Computed values

B₂NP (P4̄m2), (001) biaxial strain, ε = +2% by PET-OMat-S (machine-learned potential) => strain energy 10.70 meV per atom, half-trace of the in-plane stress tensor (compression negative) 9.604 GPa
Z phase (NbCrN), [100], [001] shear strain component = +3% by SevenNet-0 (machine-learned potential) => strain energy 1.452 meV per atom, τ_shear 1.413 GPa
2H-silicon, -1% axial strain in the [0001] direction by r2SCAN => strain energy 1.390 meV per atom, tension-positive uniaxial stress -2.224 GPa
Zr₂PdSb₃ (P4̄m2), +3% (001) biaxial strain, out-of-plane dimension fixed by PET-OMat-S (machine-learned potential) => strain energy 23.97 meV per atom, half-trace of the in-plane stress tensor (compression negative) 5.294 GPa
HfTiRu2 (Fm-3m), +2.4% biaxial strain in the (001) plane, other dimensions held by SevenNet-0 (machine-learned potential) => strain energy 23.16 meV per atom, half-trace of the in-plane stress tensor (compression negative) 9.225 GPa
CsRbK₂Au₂Sb₂ (Pm), (001) biaxial strain, ε = -1% by PBEsol => strain energy 0.305 meV per atom, half-trace of the in-plane stress tensor (compression negative) -0.137 GPa
Y₂ScInN₄ (P4/mmm), (001) biaxial strain, ε = -0.5% by BEEF-vdW => strain energy 0.762 meV per atom, half-trace of the in-plane stress tensor (compression negative) -1.669 GPa
Bi3InS6 (R3m), +1.5% biaxial strain in the (0001) plane by rVV10 => strain energy 3.494 meV per atom, half-trace of the in-plane stress tensor (compression negative) 1.421 GPa
monoclinic arsenic telluride, (001) biaxial strain, ε = +2% by r2SCAN+D3(BJ) => strain energy 4.056 meV per atom, half-trace of the in-plane stress tensor (compression negative) 1.076 GPa
Cu₂SnCl₆ (R3), (0001) biaxial strain, ε = -1.5% by rVV10 => strain energy 2.063 meV per atom, half-trace of the in-plane stress tensor (compression negative) -0.972 GPa
LiSb₃O₄Cl₂ (Amm2), (100) biaxial strain, ε = +1% by r2SCAN => strain energy 1.428 meV per atom, half-trace of the in-plane stress tensor (compression negative) 1.344 GPa
Bi₂Se₂IBr (Pm), +1.6% axial strain in the [001] direction by LDA => strain energy 0.780 meV per atom, tension-positive uniaxial stress 0.512 GPa
GaAl3PAs3 (Amm2), +3% biaxial strain in the (001) plane by PBEsol => strain energy 13.16 meV per atom, half-trace of the in-plane stress tensor (compression negative) 3.093 GPa
RbTlCuAuI4 (C2), -1% uniaxial strain along [100] by HSE06 => strain energy 0.175 meV per atom, tension-positive uniaxial stress -0.133 GPa
TiRhCu (C2/c), +4.5% (010) biaxial strain, out-of-plane dimension fixed by MACE-MPA-0 (machine-learned potential) => strain energy 61.33 meV per atom, half-trace of the in-plane stress tensor (compression negative) 13.65 GPa
Al₆N₅P (P31m), (0001) biaxial strain, ε = +1.2% by PET-OMAD-S (machine-learned potential) => strain energy 3.831 meV per atom, half-trace of the in-plane stress tensor (compression negative) 4.312 GPa
4H-silicon carbide (P6₃mc), +1% (101̄0) biaxial strain, out-of-plane dimension fixed by Tersoff (force field) => strain energy 3.678 meV per atom, half-trace of the in-plane stress tensor (compression negative) 5.718 GPa
Mg₆TiO₈ (Fm3̄m), uniaxially strained by +1.5% along [001], zero transverse strain by PBEsol => strain energy 1.490 meV per atom, tension-positive uniaxial stress 3.499 GPa
BaSe₃ (barium triselenide) (P4̄2₁m), +1.2% axial strain in the [100] direction by PET-MAD-S 1.6 (machine-learned potential) => strain energy 0.469 meV per atom, tension-positive uniaxial stress 0.413 GPa
wurtzite GaN (P63mc), +2% biaxial strain in the (10-10) plane, other dimensions held by r2SCAN => strain energy 12.48 meV per atom, half-trace of the in-plane stress tensor (compression negative) 8.700 GPa
AgPS (Pnma), (001) biaxial strain, ε = +1.2% by r2SCAN => strain energy 1.516 meV per atom, half-trace of the in-plane stress tensor (compression negative) 0.954 GPa
LiNbO3-type ZnGeO3 (R3c), -2% uniaxial strain along [11-20] by r2SCAN => strain energy 4.012 meV per atom, tension-positive uniaxial stress -6.725 GPa
Be₂SSe (P4̄m2), (100) biaxial strain, ε = -1% by vdW-DF3-opt2 => strain energy 2.227 meV per atom, half-trace of the in-plane stress tensor (compression negative) -2.033 GPa
Cd₂Hg₂SeS₂Te (Pm), -2% axial strain in the [010] direction by PBEsol => strain energy 1.568 meV per atom, tension-positive uniaxial stress -0.893 GPa
CdTe (cadmium telluride), +1% axial strain in the [111] direction by rMS-RPBEl => strain energy 0.464 meV per atom, tension-positive uniaxial stress 0.523 GPa
Ca2O2Cl3 (C2/m), -1% uniaxial strain along [100] by MACE-MPA-0 (machine-learned potential) (remark: doubtful: it relaxed to a cell whose proportions differ from the given one's by over 8%) => strain energy 0.244 meV per atom, tension-positive uniaxial stress -0.342 GPa
Mg₂Zn₂S₃Se (Pm), +1.6% axial strain in the [010] direction by r2SCAN-L => strain energy 1.241 meV per atom, tension-positive uniaxial stress 1.031 GPa
Ca2RhPt3 (R-3m), +4.5% shear strain between [1-100] and [0001] by PET-OMat-S (machine-learned potential) => strain energy 6.521 meV per atom, τ_shear 2.475 GPa
In5Al2P4As3 (R3m), +0.8% biaxial strain in the (0001) plane by PBEsol => strain energy 1.361 meV per atom, half-trace of the in-plane stress tensor (compression negative) 1.078 GPa
Ga₃AlAsSb₃ (Pmm2), (100) biaxial strain, ε = -1.2% by PBEsol => strain energy 2.930 meV per atom, half-trace of the in-plane stress tensor (compression negative) -1.460 GPa
MoW₃O₁₂ (Pm), (001) biaxial strain, ε = +0.8% by PBEsol => strain energy 1.673 meV per atom, half-trace of the in-plane stress tensor (compression negative) 2.400 GPa
Sn4SiGe5 (Imm2), -3% biaxial strain in the (010) plane by GFN1-xTB (tight binding) => strain energy 11.14 meV per atom, half-trace of the in-plane stress tensor (compression negative) -2.144 GPa